Simulation summary

crystal & space group & method & volume per atom [Å³ per atom] \\
\hline
Ni3InSnS2 & R-3m & hybrid DFT (HSE06) & 16.0 \\